{"compound": "clean TiN(100)", "system": "reaction [C4H9S]* + MoO2(acac)2 → acac* + [C4H9S]MoO2(acac) (MoO2(acac)2 = bis(acetylacetonato)dioxomolybdenum) at a full inhibitor layer of butanethiol (bound by BuSH → C4H9S* + ½ H2; 5.6 per nm²), 1.78 nm² supercell, gas pressure 10 Pa", "method": "transition-state theory on optB88-vdW//r2SCAN+rVV10", "remark": "not checked against measurements; from a constrained structure, not a true saddle; its electronic state is in doubt; the final products' energy is unknown; the reference layer relaxed to a lower form; with estimated vibrations", "log10 of the net rate per site in s⁻¹ at 150 °C, for this reaction in the absence of competing ones": -76.5, "log10 of the net rate per site in s⁻¹ at 250 °C, for this reaction in the absence of competing ones": -63.0, "log10 of the net rate per site in s⁻¹ at 350 °C, for this reaction in the absence of competing ones": -53.7}
{"compound": "amorphous Ta2O5 with 4.7 OH per nm²", "system": "reaction O-H* + MoCp2H2 → O-MoH(C5H5)2* + H2 (MoCp2H2 = bis(cyclopentadienyl)dihydridomolybdenum), 1.27 nm² cell, gas at 10 Pa", "method": "transition-state theory on r2SCAN+rVV10", "remark": "this method missed its lab check on sticking probabilities; a lower path may exist; a structure isn't fully relaxed; one patch of a glass that a learned potential made; the slab has a lower form", "Arrhenius activation energy at 250 °C, relative to the adsorbed state [eV]": 1.35, "log10(A / s⁻¹) for the reaction from the adsorbed state at 250 °C": 12.9, "log10 of the forward rate constant from the adsorbed state (s⁻¹) at 250 °C": -0.2, "base-10 logarithm of the reverse rate coefficient in s⁻¹ at 250 °C": -0.9, "log10 of the reactive uptake coefficient at 250 °C": -6.2}
{"compound": "clean tungsten (110) surface", "system": "reaction Hf(NMe2)4 → Hf(NMe2)3* + NMe2* (Hf(NMe2)4 = tetrakis(dimethylamido)hafnium) at a full inhibitor layer of benzoic acid (bound by PhCOOH → C7H5O2* + ½ H2; 2.0 per nm²), cell footprint 1.48 nm²", "method": "rev-vdW-DF2//r2SCAN+rVV10", "remark": "not checked against measurements; the inhibitors move aside, over an unknown barrier", "apparent barrier (transition state vs. separated reactants) [eV]": 1.58, "activation energy from the adsorbed state [eV]": 2.34, "transition-state destabilization by the inhibitor (positive if raised), inhibited minus uninhibited surface at their respective best sites [eV]": 4.58, "final-state energy with products adsorbed, relative to reactants at infinite separation [eV]": -0.23}
{"compound": "hydroxylated monoclinic ZrO2(-111), with 4.5 bridging OH per nm², carrying the product of O-H* + Ru(cymene)(chd) → O-Ru(cymene)(chd·H)*", "system": "reaction Ru(cymene)(chd·H)* + H2 → RuH(cymene)(chd·H)* + H* (with that H on an atom that held the fragment), cell footprint 1.33 nm²", "method": "HSE06-D3(BJ)//r2SCAN+rVV10", "remark": "not checked against measurements; a lower path may exist", "activation energy from the adsorbed state [eV]": 0.83, "apparent barrier (transition state vs. separated reactants) [eV]": 0.69}
{"compound": "β-Si3N4(0001) with Si-H and NH surface densities of 6.0 and 6.0 nm⁻²", "system": "reaction Si-H* + Hf(NMe2)4 → Si-NMe2* + HfH(NMe2)3 (Hf(NMe2)4 = tetrakis(dimethylamido)hafnium), 1.50 nm² supercell, gas pressure 10 Pa", "method": "transition-state theory on HSE06-D3(BJ)//r2SCAN+rVV10", "remark": "r2SCAN+rVV10 missed its lab check on sticking probabilities; with estimated vibrations", "log10 of the net rate per site in s⁻¹ at 150 °C, for this reaction in the absence of competing ones": -11.9, "log10 of the net rate per site in s⁻¹ at 250 °C, for this reaction in the absence of competing ones": -11.0, "log10 of the net rate per site in s⁻¹ at 350 °C, for this reaction in the absence of competing ones": -10.3, "log10 of the net rate per site in s⁻¹ at 450 °C, for this reaction in the absence of competing ones": -9.9}
{"compound": "methylated amorphous SiO2 with 2.8 × 10¹⁴ Si-CH3/cm² and 1.4 × 10¹⁴ OH/cm² (SiOCH model)", "system": "reaction [C7H17NO2Si]H* + Ru(EtCp)2 → [C7H17NO2Si]Ru(EtCp)* + EtCpH (Ru(EtCp)2 = bis(ethylcyclopentadienyl)ruthenium) at a full inhibitor layer of (3-aminopropyl)triethoxysilane (bound by APTES + H* → SiC7H18NO2* + C2H6O; 0.7 per nm²), cell footprint 1.45 nm²", "method": "r2SCAN+rVV10", "remark": "not checked against measurements; an unconfirmed saddle; one patch of a glass that a learned potential made; the slab may have a lower form", "apparent barrier (transition state vs. separated reactants) [eV]": 1.42, "activation energy from the adsorbed state [eV]": 2.23}
{"compound": "wurtzite-structure (B4) CoO(0001) with 5.7 bridging OH per nm², standing in for the native oxide of cobalt", "system": "reaction MoO2Cl2 → MoO2Cl* + Cl* at a full inhibitor layer of aniline (bound by aniline + OH* → C6H6N* + H2O; 3.6 per nm²), less one molecule per cell,, cell footprint 1.40 nm²", "method": "rev-vdW-DF2//r2SCAN+rVV10", "remark": "not checked against measurements; from a constrained structure, not a true saddle; its electronic state is in doubt; the constraint may raise the top; this method nearly closes the oxide's gap", "apparent barrier (transition state vs. separated reactants) [eV]": -1.78, "activation energy from the adsorbed state [eV]": 0.22, "transition-state destabilization by the inhibitor (positive if raised), inhibited minus uninhibited surface at their respective best sites [eV]": 0.29}
{"compound": "clean copper (111) surface", "system": "(2,4-dimethylpentadienyl)(ethylcyclopentadienyl)ruthenium adsorbed on a full inhibitor layer of aniline (bound by aniline → C6H6N* + ½ H2; 5.4 per nm²), less one molecule per cell,, cell footprint 1.48 nm²", "method": "rev-vdW-DF2//r2SCAN+rVV10", "remark": "not checked against measurements", "adsorption energy of the intact molecule, negative when bound [eV]": -0.56}
{"compound": "hexagonal La2O3(0001) surface with a hydroxyl density of 10.0 OH/nm²", "system": "reaction MoO2Cl2 → MoO2Cl* + Cl*, cell footprint 1.20 nm²", "method": "rev-vdW-DF2//r2SCAN+rVV10", "remark": "r2SCAN+rVV10 missed its lab check on barriers; a higher saddle may lie on the way; an unconfirmed saddle; other bonds change too; the slab has a lower form; the surface has many forms, and lower ones may exist", "apparent barrier (transition state vs. separated reactants) [eV]": -2.66}
{"compound": "non-crystalline HfO2 with 6.7 surface OH groups per square nanometer", "system": "reaction MoCl5 → MoCl4* + Cl* at a full inhibitor layer of acetylacetone (enol) (bound by Hacac + OH* → C5H7O2* + H2O; 3.3 per nm²), cell footprint 1.19 nm²", "method": "r2SCAN+rVV10", "remark": "not checked against measurements; one patch of a glass that a learned potential made; the top may be a constrained point on the way into the layer; the top of the way in, as none of the reaction's own was located", "apparent barrier (transition state vs. separated reactants) [eV]": 1.12, "transition-state destabilization by the inhibitor (positive if raised), inhibited minus uninhibited surface at their respective best sites [eV]": 3.70}
{"compound": "Cu(111) (bare) versus the hydroxylated monoclinic ZrO2(-111) surface (4.5 bridging OH groups per nm²)", "system": "initial uptake of dichlorobis(cyclopentadienyl)hafnium with no inhibitor, precursor pressure of 10 Pa", "method": "transition-state theory on rev-vdW-DF2//r2SCAN+rVV10 (no better than guessing on published processes)", "remark": "this method missed its lab check on sticking probabilities; first steps on ideal surfaces, not a film's selectivity; the limits are for a further step that takes 1 s or no time; this approach missed its lab check on selectivity; uptake on Cu(111) may be too high; uptake on ZrO2 may be too high", "upper limit of log10(R_Cu(111)/R_ZrO2) for uptake at 250 °C": -1.5, "upper limit of log10(R_Cu(111)/R_ZrO2) for uptake at 350 °C": -1.3}
{"compound": "NH2/H-terminated Si(100)-(2×1) (one of each per dimer, all NH2 on the same side of the dimer row)", "system": "reaction Si-H* + MoOCl4 → Si-Cl* + MoHOCl3, cell footprint 1.18 nm²", "method": "HSE06-D3(BJ)//r2SCAN+rVV10", "remark": "not checked against measurements", "ΔE, separated reactants → separated products [eV]": -0.54}
{"compound": "clean molybdenum (110) surface", "system": "reaction C3H10NSi* → CH3* + C2H7NSi* at a full inhibitor layer of hexamethyldisilazane (bound by SiMe3(NHSiMe3) → SiC3H10N* + SiC3H9*; 1.3 per nm²), cell footprint 1.54 nm²", "method": "r2SCAN+rVV10", "remark": "this method missed its lab check on layers' densities and losses", "activation energy barrier [eV]": 0.85}
{"compound": "amorphous WO3 with an OH density of 4.1 nm⁻², as a model of native W oxide", "system": "tricarbonyl(cycloheptatriene)molybdenum adsorbed, cell footprint 1.46 nm²", "method": "r2SCAN+rVV10", "remark": "one patch of a glass that a learned potential made", "dipole moment change per cell upon adsorption (positive end outward = positive) [e Å]": 0.49, "adsorption-energy ZPE correction [eV]": 0.03, "ΔS_ads (harmonic, 250 °C, 1 bar) [J/(mol K)]": -197}
{"compound": "clean ruthenium (0001) surface", "system": "reaction C11H19O2* + H2O → Hthd + OH* at a full inhibitor layer of 2,2,6,6-tetramethyl-3,5-heptanedione (enol) (bound by Hthd → C11H19O2* + ½ H2; 1.9 per nm²), cell footprint 1.57 nm²", "method": "r2SCAN+rVV10", "remark": "the reference surface relaxed to a lower form", "H–O separation at the saddle point for the bond that forms [Å]": 0.98, "dTS(O–H) of the bond cleaved in the reaction [Å]": 1.89, "shorter of the two scissile oxygen–ruthenium bond distances at the transition state [Å]": 2.08, "oxygen–ruthenium distance in the transition state for the longer of the two such bonds broken in the reaction [Å]": 3.00, "smallest of the 3 scissile carbon–ruthenium bond distances at the transition state [Å]": 2.19, "longest carbon–ruthenium distance in the transition state among the 3 such bonds broken in the reaction [Å]": 2.42}
{"compound": "amorphous MoO3 with 4.1 OH per nm² (a model of molybdenum's native oxide), carrying the product of O-H* + Ru(EtCp)2 → O-Ru(EtCp)* + EtCpH", "system": "reaction Ru(EtCp)* + H2 → RuH(EtCp)* + H* (with that H on an atom that held the fragment), cell footprint 1.46 nm²", "method": "optB88-vdW//r2SCAN+rVV10", "remark": "not checked against measurements; one patch of a glass that a learned potential made; the reference surface relaxed to a lower form", "final-state energy with products adsorbed, relative to reactants at infinite separation [eV]": 0.00}
{"compound": "4H-SiC(0001) with 1 ML of OH (one atop each surface Si)", "system": "reaction Mo(PhEt)2 → Mo(PhEt)* + PhEt (Mo(PhEt)2 = bis(ethylbenzene)molybdenum), 0.98 nm² supercell, gas pressure 10 Pa", "method": "transition-state theory on r2SCAN+rVV10", "remark": "not checked against measurements; on the hexagonally stacked one of this polytype's two terraces; the path was followed in a higher electronic state", "Arrhenius activation energy for desorption of the gaseous product at 250 °C [eV]": 0.57, "log10 of the attempt frequency for desorption of the volatile product in s⁻¹ at 250 °C": 17.2, "common logarithm of k_des in s⁻¹ for the volatile product at 250 °C": 11.8}
{"compound": "non-crystalline InGaZnO4 with 6.9 surface OH groups per square nanometer", "system": "MoOCl4 adsorbed, cell footprint 1.16 nm²", "method": "transition-state theory on optB88-vdW//r2SCAN+rVV10", "remark": "not checked against measurements; includes a rearrangement of the surface; one patch of a glass that a learned potential made; the adsorbed molecule has a nearly broken bond; the slab has a lower form", "Arrhenius activation energy of molecular desorption at 250 °C [eV]": 2.31, "lg(k_des/s⁻¹), molecular desorption, T = 150 °C": -9.8, "lg(k_des/s⁻¹), molecular desorption, T = 250 °C": -4.5, "lg(k_des/s⁻¹), molecular desorption, T = 350 °C": -1.0, "lg(k_des/s⁻¹), molecular desorption, T = 450 °C": 1.6}
{"compound": "disordered RuO2 layer on Ru(0001), with 3.8 OH per nm² (a model of ruthenium's native oxide)", "system": "reaction C2H3O2* + H2O → AcOH + OH* at a full inhibitor layer of acetic acid (bound by AcOH + OH* → C2H3O2* + H2O; 3.8 per nm²), 1.57 nm² cell, gas at 10 Pa", "method": "transition-state theory on rev-vdW-DF2//r2SCAN+rVV10", "remark": "r2SCAN+rVV10 missed its lab check on layers' densities and losses; its electronic state is in doubt; one patch of a glass that a learned potential made; other bonds change too; with estimated vibrations", "Arrhenius activation energy at 250 °C, relative to the adsorbed state [eV]": 1.40, "log10 of the forward rate constant from the adsorbed state (s⁻¹) at 250 °C": 2.6, "log10 of the reactive uptake coefficient at 250 °C": -6.6}
{"compound": "wurtzite-phase ZnO(0001) hydroxylated to a coverage of 5.6 bridge-bonded OH per nm²", "system": "HfCl4 adsorbed on a full inhibitor layer of (dimethylamino)trimethylsilane (bound by SiMe3(NMe2) + H* → SiC3H9* + C2H7N; 2.8 per nm²), cell footprint 1.44 nm²", "method": "HSE06-D3(BJ)//r2SCAN+rVV10", "remark": "not checked against measurements; it binds more strongly between the inhibitors; the polar slab has an unscreened field", "adsorption energy of the intact molecule, negative when bound [eV]": -0.43}
{"compound": "a-Al2O3 surface covered with fluorine at 7.2 atoms/nm²", "system": "tetrakis(dimethylamido)hafnium adsorbed on a full inhibitor layer of (dimethylamino)trimethylsilane (bound by SiMe3(NMe2) → SiMe3(NMe2)*; 0.9 per nm²), cell footprint 1.11 nm²", "method": "HSE06-D3(BJ)//r2SCAN+rVV10", "remark": "not checked against measurements; crowded by its periodic images; includes a rearrangement of the surface; one patch of a glass that a learned potential made; the slab has a lower form", "adsorption energy of the intact molecule, negative when bound [eV]": -1.08}
{"compound": "Ge(100)-(2×1) with H-Ge-Ge-H surface dimers (one H per dimer atom)", "system": "reaction Ge-H* + MoCl5 → Ge-MoCl4* + HCl, cell footprint 1.28 nm²", "method": "r2SCAN+rVV10", "remark": "this method missed its lab check on barriers; an electron probably moves on adsorption", "activation energy from the adsorbed state [eV]": 0.57}
{"compound": "amorphous TiO2 with 4.1 OH per nm², carrying the product of Mo(C6H6)2 → Mo(C6H6)* + C6H6", "system": "reaction Mo(C6H6)* + H2 → MoH(C6H6·H)*, 1.46 nm² cell", "method": "r2SCAN+rVV10", "remark": "not checked against measurements; a lower path may exist; one patch of a glass that a learned potential made; the precursor's own reaction is doubtful; the reference surface relaxed to a lower form", "apparent barrier (transition state vs. separated reactants) [eV]": 0.22}